Simulation summary

## amorphous TiSi2O6 network, one Ar atom, guest in the most stable position of one cell, its centre 2.72 Å from the nearest atom of the empty glass, nearest guest–host pair Ar–O at 2.95 Å
r2SCAN+rVV10 results
remark: not checked against measurements; a learned potential made the glass; bonds of the glass change; counted from a lower form of the glass
E(host + dissolved gas) − E(host) − E(free gas): -0.04 eV
zero-point energy (ZPE) contribution to the energy of solution: 0.02 eV

## inward diffusion of N at the Al-terminated γ-TiAl(110) surface, indices of the four-atom cell, the most weakly bound atom of an adsorbed layer of 4.4 N atoms/nm² (3 per cell), with the others left on the surface, from its most stable site on the surface to that up to 2.15 Å deep
r2SCAN+rVV10 + harmonic transition-state theory on rescaled rev-vdW-DF2 geometries and vibrations results
remark: not checked against measurements; the slab may have a lower magnetic state; the shallow and deep sites lie at nearly one depth
log10 of the rate coefficient in 1/s at 200 °C: 4.2
log10 of the rate coefficient in 1/s at 300 °C: 5.8
log10 of the rate coefficient in 1/s at 400 °C: 6.9

## zinc-blende GeSi (F-43m), Na on Si's site, ordered model, neutral, 1 unpaired electron
DFT-HSE06 results
remark: rough, as its spin state depends on the k-points; rough, as an atom is too loosely held to be harmonic
stretching constant k(Na–Ge) for the nearest Ge among atoms neighboring Na or its starting site: 3.5 eV/Å²
Na–Ge stretching force constant for the 2nd to 4th nearest Ge among the neighbors of Na and of its initial site: 2.7 eV/Å²

## bixbyite Y2O3(111) ALD starting surface with 3.1 bridging hydroxyls (OH) per nm², reaction O-H* + Y(MeCp)3 → O-Y(MeCp)2* + MeCpH (first ligand exchange), 1.94 nm² slab cell
r2SCAN+rVV10 results
remark: this method missed its lab check on barriers; a higher saddle may lie on the way; the path ends above the lowest product, and the step's own rise may be far lower
overall barrier height, largest energy difference between any state and a later, higher one, counting desorption: 1.49 eV

## amorphous In-Ga mixed oxide with a molar In-to-Ga ratio of 2:1, 24 Ga atoms, melt-quench model no. 4, without defects
LAK on r2SCAN geometries results
remark: such values missed their lab check; a learned potential made the glass
average magnitude of the ⁷¹Ga quadrupole coupling constant C_Q over all Ga atoms: 18.4 MHz
mean absolute ⁷¹Ga C_Q of the 7 GaO4 sites: 19.7 MHz
mean absolute ⁷¹Ga C_Q of the 16 GaO5 sites: 18.1 MHz

## Mo((CH3)3CN)2(N(CH3)2)2 adsorbed on Si-terminated tetragonal MoSi2(112) precovered with 2.4 N(CH3)2 per nm², simulation cell of 1.65 nm² in the surface plane
rev-vdW-DF2 results
net QTAIM charge on the adsorbate: -0.55 e
adsorbate-induced work function change: -0.87 eV
highest-frequency harmonic mode of the adsorbate: 3069 cm⁻¹

## rhombohedral yttrium oxide fluoride (R-3m), Co at the Y position (Co_Y)
DFT-r2SCAN results
nearest-neighbour Co–O distance, charge state -2: 1.92 angstrom
distance of the Co atom from the lattice site, charge -2: 1.02 angstrom
nearest-neighbour Co–O distance, charge state -3: 1.96 angstrom
distance of the Co atom from the lattice site, charge -3: 1.27 angstrom

## uncovered (0001) face of cobalt, N atom (bonded to 3 Co of the surface) of adsorbed atomic N, coverage 1.19 × 10¹⁴ cm⁻²
PBEsol ΔSCF on r2SCAN+rVV10 geometries results
N 1s binding energy (referenced to the Fermi level, calibrated to one measured line): 396.77 eV

## H-terminated 4H-SiC(0001) with one H per surface Si, reaction Si-H* + WF6 → Si-WF5* + HF (ligand exchange on a hydrogen-ended surface), periodic cell with a 0.98 nm² cross section
transition-state theory on r2SCAN+rVV10 results
remark: not checked against measurements; a lower path may exist; on the hexagonally stacked one of this polytype's two terraces
log10 of the reaction rate per free site (s⁻¹) from the gas phase at 1 Torr and 100 °C: -36.8
log10 of the reaction rate per free site (s⁻¹) from the gas phase at 1 Torr and 200 °C: -28.7
log10 of the reaction rate per free site (s⁻¹) from the gas phase at 1 Torr and 300 °C: -23.3
log10 of the reaction rate per free site (s⁻¹) from the gas phase at 1 Torr and 400 °C: -19.5
log_10 k(100 °C) for barrier crossing by the adsorbed reactant (k in s⁻¹): -28.4
log_10 k(200 °C) for barrier crossing by the adsorbed reactant (k in s⁻¹): -19.8

## amorphous In-Ga-Zn oxide (In:Ga:Zn = 2:1:1), Ga atom (bonded to 4 O; 3.95 Å from the defect) at an O vacancy with one H 2.6 Å away (charge -1; as H on metal; the missing O was bonded to 2 In and 2 Zn; the metals nearest to the vacant site are Zn at 1.6 Å, In at 1.9 Å, In at 2.1 Å, Zn at 2.5 Å and Zn at 3.5 Å)
DFT-r2SCAN results
remark: not checked against measurements; a learned potential made the glass; metals trap two of the electrons, and in HSE06 such forms are almost never as stable as charge +1; without the cell's charged background, about 0.2 eV higher per unit of positive charge; with the core hole its sign may differ
initial-state contribution to the Ga 1s binding energy shift from the average over Ga atoms in the defect-free film: 0.04 eV
initial-state contribution to the Ga 1s binding energy shift, referenced to the same atom with no defect present: 0.10 eV

## α-cristobalite SiO2(101) with 4.9 NH2 per nm², etch step (*O)3Si(NH2) + HF(g) + HF(g) → (*O)3SiF + HF(g) + NH3(g) (HF replacing NH2, with a second HF as the proton's relay), 1.63 nm² cell
HSE06-D3(BJ)//r2SCAN+rVV10 with a CCSD(T) cluster correction results
remark: not checked against measurements; the surface is metastable, as it has a lower form
simultaneous adsorption energy of both reactant molecules (below zero when bound): -1.28 eV
overall reaction energy (isolated reactants to isolated products): -0.68 eV
energy change on forming the adsorbed products from the separated reactants: -1.45 eV
combined desorption energy of the two volatile products: 0.77 eV

## (100) surface of TiN, initially bare, where 5.6 N per nm² are each replaced by 3 F, recoil ejection of F from the surface, F atom 2.81 Å below the topmost atom, with 3 F-Ti bonds to the surface, 10.77 eV recoil along the outward surface normal, 0.71 nm² cell, 0 K, single trajectory
r2SCAN molecular dynamics results
perpendicular kinetic energy E_⊥ of F at 5.21 fs: 10.11 eV
perpendicular kinetic energy E_⊥ of F at 10.69 fs: 8.72 eV
perpendicular kinetic energy E_⊥ of F at 15.65 fs: 7.10 eV
perpendicular kinetic energy E_⊥ of F at 22.46 fs: 5.13 eV
perpendicular kinetic energy E_⊥ of F at 30.44 fs: 3.84 eV
perpendicular kinetic energy E_⊥ of F at 37.9 fs: 3.28 eV